Relaxed structures from a DFT study of an O vacancy near the interface of monoclinic ZrO2(001) on amorphous SiO2

They can include metastable forms and reference structures, such as a clean host or a free molecule. Learned potentials proposed many of the starting structures, and made any amorphous part.

A periodic cell (O177Si39Zr50, charge +1, net moment 1 μB), relaxed in HSE06:
266
Lattice="11.5549 0 0 0.1303 11.6515 0 0 0 26.6745" pbc="T T T"
O 0.853 6.8 0.031
O 10.624 1.841 0.132
O 0.571 4.1 0.07
O 8.272 8.807 0.108
O 3.515 11.381 0.092
O 2.839 8.604 0.193
O 6.199 4.171 0.36
O 0.548 9.359 0.44
O 2.829 2.27 0.563
O 9.734 5.248 0.563
O 7.529 0.294 0.653
O 5.603 7.119 0.719
Zr 5.784 11.48 0.703
Zr 3.725 6.847 1.061
Zr 10.145 9.236 1.164
Zr 0.823 2.247 1.268
Zr 7.797 4.525 1.282
Zr 9.194 0.854 1.44
Zr 4.774 3.19 1.438
Zr 0.144 5.639 1.581
Zr 2.453 10.177 1.592
Zr 6.953 8.075 1.716
O 1.231 0.309 1.821
O 8.39 2.724 1.847
O 3.75 4.958 1.84
O 10.647 7.421 1.939
O 6.008 9.83 1.954
O 5.516 1.46 2.401
O 10.218 10.81 2.447
O 7.825 6.232 2.49
O 0.935 3.823 2.564
O 3.366 8.457 2.618
O 10.945 1.758 2.784
O 1.746 6.354 2.753
O 8.713 8.772 2.807
O 3.923 11.037 2.8
O 6.382 4.045 2.881
O 1.245 9.804 3.249
O 8.217 0.579 3.321
O 3.565 2.879 3.267
O 10.457 5.196 3.262
O 5.931 7.634 3.472
Zr 0.262 0.031 3.723
Zr 2.665 4.676 3.727
Zr 7.23 2.332 3.763
Zr 9.593 7.033 3.762
Zr 4.914 9.44 3.799
Zr 4.028 1.073 4.066
Zr 10.973 3.409 4.196
Zr 6.385 5.745 4.219
Zr 1.818 8.008 4.16
Zr 8.737 10.423 4.184
O 1.986 0.777 4.455
O 8.959 3.072 4.547
O 4.381 5.428 4.526
O 6.74 10.092 4.54
O 11.344 7.644 4.556
O 5.915 1.35 5.071
O 1.329 3.692 5.133
O 8.29 6.005 5.145
O 10.637 10.684 5.079
O 3.689 8.34 5.197
O 11.289 1.497 5.385
O 6.698 3.817 5.439
O 2.11 6.145 5.412
O 9.076 8.458 5.434
O 4.452 10.823 5.384
O 3.637 2.082 5.933
O 1.391 9.076 5.917
O 10.595 4.443 5.986
O 8.356 11.429 5.979
O 6.016 6.68 6.074
Zr 1.631 1.76 6.35
Zr 8.571 4.095 6.411
Zr 3.977 6.416 6.426
Zr 10.969 8.696 6.395
Zr 6.343 11.056 6.373
Zr 10.003 0.44 6.764
Zr 5.368 2.787 6.765
Zr 0.794 5.115 6.826
Zr 7.778 7.421 6.841
Zr 3.144 9.745 6.789
O 2.184 11.552 7.085
O 9.075 2.274 7.189
O 4.434 4.59 7.19
O 6.805 9.212 7.162
O 11.433 6.923 7.261
O 6.248 1.076 7.701
O 1.664 3.397 7.748
O 10.967 10.375 7.672
O 8.639 5.719 7.803
O 4.034 8.039 7.805
O 0.128 1.296 8.002
O 7.105 3.653 8.044
O 4.847 10.604 7.978
O 2.488 5.964 8.063
O 9.459 8.257 8.089
O 2.015 9.381 8.526
O 8.899 0.097 8.559
O 4.306 2.464 8.574
O 11.246 4.755 8.65
O 6.721 7.098 8.724
Zr 1.113 11.214 8.94
Zr 7.99 1.901 8.967
Zr 3.359 4.257 9.029
Zr 5.729 8.887 9.005
Zr 10.324 6.577 9.132
Zr 4.738 0.62 9.335
Zr 0.162 2.937 9.428
Zr 9.455 9.929 9.402
Zr 7.164 5.262 9.487
Zr 2.517 7.632 9.497
O 2.735 0.258 9.712
O 7.464 9.613 9.785
O 9.724 2.452 9.936
O 5.15 4.934 9.918
O 0.543 7.17 9.96
O 11.335 10.239 10.235
O 6.632 0.871 10.298
O 2.029 3.224 10.347
O 9.027 5.424 10.434
O 4.45 7.817 10.43
O 0.483 1.005 10.611
O 7.412 3.324 10.585
O 5.2 10.316 10.566
O 2.871 5.652 10.67
O 9.789 7.974 10.789
O 4.351 1.646 11.108
O 2.128 8.928 11.134
O 9.039 11.054 11.185
O 11.337 3.92 11.295
Zr 2.338 1.224 11.594
O 6.757 6.192 11.578
Zr 9.288 3.663 11.654
Zr 4.753 5.976 11.684
Zr 7.125 10.555 11.671
Zr 6.175 2.233 11.842
Zr 0.113 8.328 11.765
Zr 3.877 9.553 11.941
Zr 10.833 11.644 11.892
Zr 1.568 4.644 12.079
O 7.594 8.848 12.435
O 3.043 11.237 12.373
O 5.036 3.886 12.547
Zr 8.47 7.112 12.479
O 1.474 6.943 12.603
O 11.08 9.924 12.731
O 7.248 0.703 12.932
O 9.69 1.664 12.885
O 2.569 2.927 12.905
O 4.012 7.789 13.042
O 7.673 3.104 13.095
O 9.428 4.995 13.142
O 5.493 10.627 13.134
O 0.684 0.628 13.223
O 3.304 5.462 13.31
O 10.563 7.131 13.251
Si 4.028 3.13 13.598
Si 2.726 6.953 13.624
O 4.79 1.618 13.651
Si 8.288 1.731 13.711
O 0.469 4.842 13.677
Si 10.669 5.636 13.989
Si 5.045 0.071 14.284
O 1.583 9.884 14.308
O 8.136 7.014 14.45
Si 0.814 11.346 14.534
O 3.947 3.586 15.099
O 2.294 7.468 15.097
O 10.863 11.073 15.115
O 3.921 11.171 15.094
O 8.196 1.705 15.333
O 6.137 0.265 15.441
O 10.499 5.415 15.584
Si 1.626 8.865 15.584
O 9.068 9.154 15.656
O 1.493 0.355 15.79
Si 8.314 7.721 15.879
O 11.648 8.735 16.06
Si 10.449 9.842 16.099
Si 6.888 1.399 16.298
Si 2.917 11.193 16.342
O 5.99 2.745 16.522
O 6.87 7.929 16.548
Si 4.598 3.595 16.565
O 2.513 9.652 16.698
O 4.753 5.157 16.925
O 9.128 6.914 17.049
Si 10.354 5.87 17.126
O 3.487 2.938 17.523
O 3.413 0.291 17.612
O 0.169 6.578 17.612
O 10.314 10.416 17.585
O 7.205 0.763 17.747
O 4.632 7.737 17.722
Si 6.126 8.375 17.893
Si 4.21 6.198 18.046
O 6.332 9.967 17.994
O 10.111 4.701 18.262
O 2.628 6.089 18.267
Si 3.056 1.665 18.4
O 1.483 1.662 18.731
Si 7.055 11.18 18.787
Si 1.175 6.434 18.86
Si 10.109 10.709 19.144
O 6.668 7.763 19.308
O 4.974 5.741 19.391
O 8.508 10.806 19.424
O 10.77 0.412 19.51
O 3.962 1.726 19.718
Si 10.783 4.406 19.738
O 1.238 7.803 19.698
O 0.604 5.261 19.816
Si 0.364 1.474 19.889
O 11.144 2.87 20.031
O 10.788 9.522 20.021
O 5.993 11.529 19.954
Si 6.153 6.502 20.174
O 7.39 5.512 20.418
O 1.792 10.203 20.518
Si 0.675 9.019 20.567
Si 4.8 0.805 20.733
O 9.806 4.828 20.963
O 1.159 0.997 21.242
O 5.748 1.773 21.599
Si 8.351 5 21.604
O 5.497 6.891 21.618
Si 2.181 11.334 21.623
O 3.786 11.64 21.584
O 5.22 4.275 22.127
O 0.511 8.591 22.131
O 7.733 3.591 22.18
Si 6.222 3.042 22.444
Si 5.065 5.78 22.708
O 8.366 6.14 22.785
O 1.7 10.72 23.076
O 3.599 5.935 23.314
Si 0.782 9.422 23.485
O 6.066 2.524 23.983
O 6.051 5.914 23.984
Si 7.491 6.586 24.08
O 10.921 9.823 24.165
O 10.291 0.663 24.421
O 1.728 4.705 24.424
O 7.346 8.165 24.362
O 11.399 2.954 24.495
O 1.445 8.496 24.636
O 8.427 10.466 24.589
O 3.56 1.46 24.685
Si 3.224 5.203 24.713
O 10.767 5.434 24.799
Si 9.945 10.849 24.916
Si 4.832 2.462 24.998
O 4.161 3.926 25.084
Si 0.364 4.347 25.134
Si 11.242 1.592 25.298
O 8.196 5.939 25.405
Si 7.493 9.41 25.395
O 1.175 1.047 25.779
Si 9.75 6.11 25.849
O 3.336 6.192 25.946
O 6.157 10.137 25.901
Si 2.81 1.077 26.072
Si 1.38 8.245 26.228
O 5.268 1.829 26.448
O 10.055 10.881 26.538

A periodic cell (O177Si39Zr50, charge +1, net moment 1 μB), relaxed in HSE06:
266
Lattice="11.5549 0 0 0.1303 11.6515 0 0 0 26.6745" pbc="T T T"
O 8.189 8.806 0.049
O 10.681 1.808 0.076
O 3.535 11.289 0.092
O 9.728 5.283 0.244
O 2.524 8.363 0.261
O 6.426 4.176 0.383
O 0.417 9.4 0.401
O 2.82 2.184 0.574
O 5.452 7.171 0.626
O 7.533 0.231 0.734
Zr 5.773 11.455 0.798
Zr 3.624 6.817 1.214
Zr 10.037 9.21 1.166
Zr 0.841 2.252 1.257
Zr 8.011 4.485 1.305
Zr 9.227 0.81 1.432
Zr 4.925 3.212 1.482
Zr 0.089 5.515 1.499
Zr 6.883 7.99 1.635
Zr 2.403 10.145 1.573
O 1.224 0.268 1.825
O 8.476 2.664 1.878
O 3.911 4.934 1.916
O 10.597 7.381 1.89
O 6.026 9.77 1.971
O 7.829 6.218 2.431
O 10.215 10.76 2.448
O 5.574 1.439 2.452
O 1.006 3.791 2.563
O 3.366 8.482 2.595
O 1.85 6.329 2.693
O 10.956 1.723 2.778
O 8.659 8.742 2.786
O 3.951 11.024 2.761
O 6.452 3.988 2.895
O 10.394 5.137 3.198
O 1.242 9.771 3.238
O 8.249 0.54 3.343
O 3.612 2.85 3.261
O 5.867 7.553 3.403
Zr 0.267 0.008 3.721
Zr 2.681 4.634 3.724
Zr 9.591 7.007 3.718
Zr 7.256 2.272 3.793
Zr 4.926 9.415 3.787
Zr 4.037 1.05 4.066
Zr 1.812 7.967 4.146
Zr 10.978 3.381 4.176
Zr 6.38 5.704 4.203
Zr 8.735 10.38 4.183
O 1.995 0.749 4.453
O 11.348 7.601 4.526
O 8.98 3.033 4.564
O 4.395 5.36 4.569
O 6.737 10.046 4.551
O 5.921 1.311 5.096
O 1.33 3.662 5.129
O 8.279 5.98 5.105
O 10.639 10.653 5.076
O 3.685 8.308 5.174
O 11.294 1.472 5.381
O 2.11 6.117 5.393
O 9.083 8.43 5.412
O 4.448 10.795 5.373
O 6.711 3.781 5.453
O 3.641 2.067 5.934
O 1.389 9.048 5.901
O 10.601 4.441 5.954
O 6.017 6.679 6.048
O 8.355 11.4 5.981
Zr 1.633 1.742 6.348
Zr 8.582 4.074 6.405
Zr 3.98 6.395 6.418
Zr 10.967 8.68 6.38
Zr 6.338 11.041 6.374
Zr 10.001 0.417 6.76
Zr 5.371 2.769 6.774
Zr 0.792 5.096 6.816
Zr 7.774 7.407 6.819
Zr 3.141 9.724 6.775
O 2.188 11.534 7.084
O 9.085 2.26 7.196
O 4.452 4.582 7.21
O 11.431 6.907 7.244
O 6.809 9.198 7.165
O 6.249 1.061 7.714
O 10.969 10.355 7.666
O 1.667 3.383 7.75
O 8.636 5.713 7.776
O 4.033 8.029 7.793
O 0.132 1.28 8.003
O 2.487 5.953 8.05
O 4.845 10.595 7.973
O 7.115 3.638 8.051
O 9.457 8.246 8.074
O 2.012 9.37 8.512
O 8.899 0.083 8.557
O 4.306 2.455 8.585
O 11.24 4.739 8.634
O 6.717 7.085 8.709
Zr 1.12 11.203 8.941
Zr 7.994 1.887 8.973
Zr 3.36 4.252 9.027
Zr 5.731 8.878 8.999
Zr 10.32 6.568 9.116
Zr 4.735 0.609 9.343
Zr 0.161 2.925 9.429
Zr 9.451 9.912 9.399
Zr 7.167 5.253 9.471
Zr 2.513 7.626 9.486
O 2.733 0.254 9.724
O 7.458 9.608 9.789
O 9.726 2.437 9.946
O 5.152 4.933 9.921
O 0.535 7.172 9.941
O 11.33 10.235 10.231
O 6.627 0.871 10.308
O 2.03 3.22 10.361
O 9.028 5.402 10.395
O 4.446 7.813 10.423
O 0.487 1.005 10.616
O 7.411 3.321 10.591
O 5.194 10.316 10.562
O 2.866 5.653 10.656
O 9.777 7.977 10.775
O 4.35 1.638 11.127
O 2.123 8.939 11.114
O 9.033 11.062 11.179
O 11.333 3.922 11.288
Zr 2.337 1.24 11.613
Zr 9.284 3.671 11.649
O 6.76 6.211 11.58
Zr 4.754 5.987 11.67
Zr 0.096 8.346 11.742
Zr 7.115 10.579 11.666
Zr 6.169 2.247 11.85
Zr 10.695 0.006 11.888
Zr 3.861 9.57 11.934
Zr 1.569 4.647 12.071
O 3.023 11.245 12.385
O 5.037 3.907 12.534
Zr 8.437 7.141 12.516
O 7.583 8.88 12.452
O 1.455 6.954 12.575
O 11.074 9.937 12.723
O 7.242 0.719 12.937
O 9.684 1.675 12.887
O 2.581 2.953 12.945
O 3.991 7.815 13.041
O 7.672 3.118 13.105
O 9.411 5.033 13.121
O 5.477 10.667 13.126
O 0.673 0.645 13.231
O 3.292 5.484 13.287
O 10.537 7.169 13.254
Si 4.046 3.186 13.627
Si 2.704 6.97 13.602
O 4.783 1.659 13.695
Si 8.285 1.743 13.718
O 0.454 4.863 13.656
Si 10.66 5.667 13.962
Si 5.033 0.094 14.293
O 1.562 9.892 14.302
O 8.052 7.045 14.48
Si 0.798 11.355 14.535
O 4.078 3.747 15.102
O 2.249 7.464 15.076
O 10.838 11.087 15.102
O 3.91 11.181 15.099
O 8.194 1.702 15.34
O 6.13 0.265 15.452
O 10.488 5.458 15.552
Si 1.594 8.864 15.57
O 9.033 9.167 15.648
O 1.477 0.341 15.803
Si 8.259 7.75 15.911
O 11.616 8.755 16.051
Si 10.414 9.858 16.084
Si 6.893 1.387 16.312
Si 2.904 11.172 16.345
O 6.006 2.734 16.563
Si 4.63 3.605 16.607
O 6.858 7.985 16.661
O 2.499 9.628 16.684
O 9.089 6.918 17.047
Si 10.328 5.894 17.092
O 4.811 5.101 17.178
O 3.448 2.872 17.415
O 3.394 0.241 17.635
O 0.112 6.632 17.612
O 10.261 10.437 17.566
O 7.211 0.74 17.755
O 4.602 7.721 17.775
Si 6.077 8.387 18.002
O 6.25 9.985 18.126
O 10.105 4.68 18.173
O 2.557 6.075 18.216
Si 4.151 6.208 18.171
Si 3.035 1.647 18.362
O 1.461 1.654 18.681
Si 1.128 6.458 18.844
Si 7.033 11.208 18.843
Si 10.082 10.72 19.128
O 6.558 7.787 19.45
O 10.743 0.424 19.485
O 8.49 10.804 19.455
O 3.942 1.776 19.679
Si 10.741 4.405 19.661
O 4.723 5.909 19.654
O 1.25 7.821 19.689
Si 0.341 1.488 19.837
O 0.534 5.296 19.799
O 5.897 0.011 20.027
O 11.128 2.884 19.967
O 10.79 9.534 19.981
Si 6.026 6.549 20.348
O 7.203 5.45 20.394
Si 0.676 9.049 20.534
O 1.792 10.237 20.5
Si 4.774 0.914 20.752
O 9.695 4.796 20.825
O 1.133 1.042 21.197
Si 8.286 5.048 21.517
O 3.625 0.069 21.579
O 5.639 1.945 21.638
Si 2.155 11.391 21.593
O 5.599 6.92 21.888
O 0.487 8.632 22.099
O 7.692 3.696 22.249
O 5.179 4.38 22.472
O 8.455 6.343 22.514
Si 6.197 3.122 22.566
O 1.623 10.798 23.038
Si 5.31 5.871 23.096
Si 0.729 9.488 23.439
O 3.976 6.168 23.932
Si 7.822 6.874 23.909
O 6.096 2.511 24.075
O 6.566 5.878 24.144
O 7.21 8.343 24.206
O 10.852 9.789 24.157
O 1.988 4.521 24.269
O 10.298 0.624 24.399
O 0.138 2.711 24.371
O 10.971 5.143 24.515
O 1.456 8.604 24.587
O 8.363 10.548 24.584
O 3.613 1.485 24.76
Si 9.893 10.846 24.911
Si 0.599 4.13 24.95
Si 3.286 5.157 24.988
O 9.049 6.839 24.973
Si 4.89 2.451 25.125
Si 11.335 1.456 25.276
O 4.29 3.939 25.418
Si 7.41 9.482 25.356
Si 10.282 6.078 25.608
O 1.215 0.818 25.766
O 6.093 10.195 25.911
Si 2.823 0.997 26.096
Si 1.118 8.283 26.124
O 11.57 7.006 26.178
O 2.807 5.95 26.284
O 9.994 10.876 26.532
O 5.344 1.803 26.55
O 0.687 4.051 26.592

A periodic cell (O177Si39Zr50), relaxed in HSE06:
266
Lattice="11.5549 0 0 0.1303 11.6515 0 0 0 26.6745" pbc="T T T"
O 10.593 1.863 0.146
O 0.553 4.134 0.104
O 2.891 8.727 0.129
O 8.099 8.904 0.113
O 3.471 11.432 0.085
O 1.181 6.816 0.237
O 6.23 4.188 0.343
O 0.547 9.354 0.465
O 7.511 0.289 0.647
O 2.808 2.308 0.554
O 9.755 5.348 0.617
Zr 5.76 11.496 0.675
O 5.457 7.106 0.82
Zr 3.535 6.828 1.033
Zr 10.08 9.09 1.03
Zr 7.853 4.536 1.244
Zr 0.804 2.269 1.262
Zr 9.194 0.808 1.431
Zr 4.796 3.227 1.424
Zr 0.126 5.633 1.616
Zr 2.437 10.204 1.577
Zr 6.872 8.051 1.684
O 1.202 0.323 1.799
O 8.386 2.721 1.843
O 3.682 4.933 1.807
O 5.941 9.822 1.91
O 10.741 7.447 2.042
O 5.511 1.474 2.39
O 10.192 10.78 2.42
O 7.799 6.224 2.485
O 0.915 3.825 2.586
O 3.315 8.464 2.606
O 10.926 1.762 2.781
O 1.756 6.336 2.827
O 8.694 8.736 2.755
O 3.904 11.057 2.794
O 6.368 4.05 2.863
O 8.206 0.576 3.312
O 3.569 2.883 3.271
O 10.443 5.192 3.297
O 1.251 9.827 3.275
O 5.944 7.659 3.514
Zr 0.229 0.017 3.694
Zr 7.217 2.332 3.727
Zr 2.659 4.664 3.741
Zr 9.581 7.044 3.756
Zr 4.892 9.438 3.775
Zr 4.013 1.077 4.048
Zr 8.741 10.404 4.123
Zr 10.956 3.397 4.197
Zr 6.379 5.747 4.194
Zr 1.796 8.017 4.154
O 1.962 0.791 4.442
O 8.943 3.07 4.547
O 4.375 5.437 4.515
O 6.725 10.116 4.499
O 11.333 7.627 4.602
O 5.902 1.347 5.06
O 1.315 3.679 5.145
O 8.278 5.996 5.147
O 10.623 10.667 5.066
O 3.671 8.335 5.188
O 11.265 1.485 5.383
O 6.68 3.813 5.428
O 2.105 6.129 5.446
O 9.055 8.454 5.418
O 4.438 10.812 5.376
O 3.625 2.074 5.935
O 1.379 9.069 5.938
O 10.585 4.427 6.004
O 8.351 11.414 5.954
O 6.01 6.665 6.08
Zr 1.616 1.752 6.332
Zr 6.344 11.055 6.336
Zr 8.556 4.092 6.394
Zr 3.971 6.412 6.418
Zr 10.955 8.688 6.39
Zr 9.983 0.428 6.739
Zr 5.359 2.779 6.744
Zr 0.785 5.109 6.824
Zr 7.764 7.413 6.824
Zr 3.139 9.741 6.775
O 6.793 9.207 7.147
O 2.174 11.545 7.081
O 9.058 2.264 7.181
O 4.417 4.58 7.184
O 11.423 6.916 7.278
O 6.245 1.073 7.688
O 10.958 10.377 7.669
O 1.658 3.394 7.755
O 8.632 5.718 7.806
O 4.029 8.038 7.799
O 0.12 1.295 7.998
O 7.097 3.654 8.037
O 4.843 10.604 7.97
O 2.486 5.963 8.078
O 9.45 8.256 8.086
O 2.017 9.381 8.534
O 8.883 0.089 8.55
O 4.308 2.46 8.574
O 11.241 4.751 8.665
O 6.713 7.096 8.723
Zr 7.983 1.897 8.95
Zr 1.107 11.211 8.925
Zr 3.353 4.249 9.021
Zr 5.723 8.887 8.987
Zr 10.32 6.572 9.125
Zr 4.737 0.614 9.317
Zr 0.16 2.929 9.418
Zr 9.451 9.931 9.386
Zr 7.161 5.259 9.472
Zr 2.512 7.628 9.485
O 2.731 0.256 9.707
O 7.462 9.603 9.781
O 9.719 2.447 9.931
O 5.149 4.936 9.912
O 0.539 7.169 9.962
O 11.328 10.231 10.229
O 6.629 0.862 10.288
O 2.025 3.213 10.351
O 9.018 5.417 10.437
O 4.442 7.812 10.426
O 0.48 0.996 10.607
O 7.405 3.319 10.575
O 5.197 10.308 10.559
O 2.867 5.639 10.674
O 9.784 7.958 10.799
O 4.351 1.637 11.106
O 2.121 8.922 11.14
O 9.036 11.048 11.18
O 11.335 3.91 11.299
Zr 2.34 1.217 11.582
Zr 9.286 3.662 11.641
O 6.754 6.194 11.586
Zr 4.752 5.973 11.674
Zr 7.123 10.544 11.659
Zr 6.173 2.225 11.827
Zr 0.111 8.317 11.762
Zr 3.87 9.546 11.93
Zr 10.832 11.633 11.883
Zr 1.568 4.632 12.074
O 7.6 8.844 12.44
O 3.044 11.233 12.374
O 5.037 3.879 12.54
Zr 8.474 7.106 12.475
O 1.473 6.934 12.603
O 11.082 9.917 12.731
O 7.244 0.693 12.925
O 9.69 1.649 12.881
O 2.571 2.918 12.907
O 4.01 7.788 13.043
O 7.673 3.094 13.085
O 9.431 4.981 13.147
O 5.493 10.617 13.129
O 0.682 0.621 13.221
O 3.308 5.457 13.309
O 10.568 7.119 13.258
Si 4.033 3.124 13.592
Si 2.727 6.945 13.619
O 4.794 1.612 13.652
Si 8.287 1.721 13.698
O 0.474 4.832 13.682
Si 10.672 5.622 13.992
Si 5.048 0.063 14.275
O 1.584 9.876 14.309
O 8.157 7.012 14.461
Si 0.817 11.338 14.529
O 3.964 3.588 15.094
O 2.295 7.458 15.096
O 10.867 11.066 15.117
O 3.925 11.168 15.093
O 8.197 1.694 15.322
O 6.139 0.25 15.437
O 10.508 5.395 15.592
Si 1.631 8.856 15.584
O 9.074 9.157 15.682
O 1.495 0.345 15.789
Si 8.339 7.711 15.89
O 0.1 8.73 16.071
Si 10.46 9.842 16.11
Si 6.895 1.383 16.289
Si 2.921 11.184 16.34
O 5.996 2.728 16.523
Si 4.607 3.583 16.562
O 6.896 7.9 16.571
O 2.523 9.641 16.695
O 4.769 5.14 16.941
Si 10.385 5.858 17.135
O 9.17 6.915 17.059
O 3.489 2.922 17.511
O 3.414 0.278 17.614
O 0.216 6.548 17.605
O 10.342 10.431 17.592
O 7.222 0.749 17.738
O 4.66 7.721 17.745
Si 6.156 8.357 17.913
O 6.36 9.952 17.999
Si 4.247 6.18 18.072
O 10.134 4.705 18.289
O 2.667 6.072 18.306
Si 3.07 1.655 18.403
O 1.502 1.657 18.751
Si 7.077 11.172 18.786
Si 1.205 6.427 18.871
Si 10.132 10.714 19.153
O 6.701 7.757 19.329
O 5.033 5.722 19.404
O 8.53 10.807 19.426
O 10.785 0.42 19.529
O 3.992 1.723 19.709
O 1.255 7.81 19.686
Si 10.805 4.413 19.771
O 0.626 5.268 19.837
Si 0.386 1.474 19.914
O 6.013 11.524 19.95
O 10.813 9.526 20.023
O 11.173 2.875 20.056
Si 6.196 6.495 20.204
O 7.441 5.519 20.457
O 1.818 10.204 20.519
Si 0.7 9.02 20.57
Si 4.83 0.809 20.733
O 9.841 4.836 21.002
O 1.181 0.986 21.263
O 5.789 1.78 21.582
O 5.529 6.892 21.636
Si 2.212 11.322 21.637
O 3.814 11.645 21.582
Si 8.387 5.008 21.66
O 5.284 4.28 22.125
O 0.535 8.585 22.128
O 7.78 3.579 22.205
Si 6.264 3.036 22.453
Si 5.108 5.775 22.732
O 8.388 6.137 22.842
O 1.751 10.688 23.082
O 3.606 5.888 23.258
Si 0.779 9.42 23.488
O 6.073 2.502 23.979
O 6.084 5.915 24.013
Si 7.521 6.615 24.146
O 10.921 9.91 24.089
O 7.297 8.21 24.333
O 10.254 0.726 24.43
O 11.266 3.09 24.541
O 1.702 4.73 24.47
O 8.415 10.498 24.56
O 3.551 1.466 24.672
Si 3.22 5.205 24.682
O 1.372 8.465 24.655
Si 9.934 10.886 24.895
Si 4.826 2.462 24.985
O 4.154 3.921 25.042
O 10.825 5.671 24.959
Si 0.303 4.468 25.183
Si 11.185 1.688 25.295
Si 7.426 9.474 25.35
O 8.255 6.08 25.49
O 1.141 1.155 25.738
O 6.088 10.246 25.796
O 3.448 6.234 25.854
Si 9.811 6.477 26.008
Si 2.777 1.126 26.059
Si 1.416 8.283 26.258
O 5.257 1.852 26.442
O 10.053 10.856 26.512
